DFT results

Task: estimate the DFT-HSE06 result for Tl2US2Br4 [C2/m].
Answer: calculated VBM–CBM gap 2.46 eV